Computed values

| crystal | space group | theory | result |
|---|---|---|---|
| LaYCo2O6 | Pmc21 | r²SCAN+U | formation enthalpy -2.54 eV per atom |
| C6H12CuN4OS2 | No. 9 | r²SCAN+rVV10 | Js 0.042 T |
| NaBaZrF7 | Pnma | r²SCAN shifted to the HSE06 gap | RI at 589 nm (along a) 1.53; real part of the refractive index for E ∥ b at 589 nm 1.54; RI at 589 nm (along c) 1.52 |
| CaZn3O4 | Cm | r²SCAN shifted to the HSE06 gap | RI (long-wavelength limit) 1.90; electronic part of the relative permittivity (εel) 3.60; refractive index n (λ = 589 nm) 1.96; long-wavelength Δn 0.024; Δn at 589 nm 0.031; Abbe number Vd 15 |
| Ga4Au4Rb | No. 87 | DFT (r2SCAN) | 4p-projected electron count per Rb site in the occupied bands 6.0; centre of gravity of the occupied Rb 4p states with respect to the Fermi energy -12.11 eV; 5d-projected electron count per Au site in the occupied bands 9.6; centre of gravity of the occupied Au 5d states with respect to the Fermi energy -5.17 eV; 4s-projected electron count per Ga site in the occupied bands 1.3; centre of gravity of the occupied Ga 4s states with respect to the Fermi energy -6.60 eV |
| Ta4GeB2As | No. 187 | DFT (r2SCAN) | unscreened Drude plasma frequency ħω_p 3.74 eV; minimum unscreened ħω_p over polarizations 3.00 eV; lowest-energy plasmon 21.21 eV; fraction of incident sunlight absorbed by an opaque specimen 47 %; luminous transmittance T_lum for a 10 nm thin film 26 %; bandwidth of hyperbolic dispersion 0.00 eV |
| Al2Cu9Ge | No. 123 | DFT (r2SCAN) | CIELAB lightness L* 83; CIELAB a* 8; b* value 12; C*ab 14 |
| GaSr2GeTe5 | No. 36 | r²SCAN+rVV10 | formation enthalpy -0.98 eV per atom |
| Sr2Pd4GeSb3 | P-4m2 | DFT (r2SCAN) | plasma energy ħω_p 4.48 eV; Fermi-surface rms average of vF 5.83 ×10⁵ m/s; resistivity–mean free path product (ρλ) 15.1 ×10⁻¹⁶ Ω m²; minimum plasma energy ħω_p 3.24 eV; highest plasma frequency ωp in any direction 4.98 eV; ρλ product along the best axis 12.5 ×10⁻¹⁶ Ω m² |
| TaRh2Si | No. 63 | DFT (r2SCAN) | ε2 at 3 eV excluding the intraband (Drude) term 22; ε2 at 5 eV excluding the intraband (Drude) term 9.3 |
| Ba2Zn2Al3 | C2/m | DFT (r2SCAN) | average Bader volume of Ba 31.9 Å3; average Bader volume of Zn 29.5 Å3; average Bader volume of Al 24.2 Å3 |
| Mn2GaAl | Pmmm | DFT (r2SCAN) | C_abs/V of a small sphere in water (400–700 nm) 14 μm²/μm³; C_abs/V of a small sphere in water (700–1350 nm) 5.1 μm²/μm³ |
| Li4P2O8·4H2O | No. 14 | DFT (r2SCAN) | average volume per atom 9.3 Å3/atom |
| CaNiFeO9P2 | No. 62 | r²SCAN+U shifted to the HSE06 gap | calculated absorption onset relative to the band gap 0.10 eV; direct-transition absorption onset at α = 10 × 10⁴ cm⁻¹ 1.92 eV; 589 nm absorption coefficient due to k-conserving transitions 12 per μm; maximum theoretical PV efficiency for a 0.5-micrometer-thick absorber (direct absorption only) 25.0 % |
| Pt2Pd3Sc4 | No. 12 | DFT (r2SCAN) | optical reflectivity R at 450 nm 37 %; optical reflectivity R at 550 nm 44 %; optical reflectivity R at 633 nm 50 %; optical reflectivity R at 650 nm 51 % |
| Ca3AuIn2 | P4/mmm | DFT (r2SCAN) | resistivity × MFP, worst axis 12.8 ×10⁻¹⁶ Ω m² |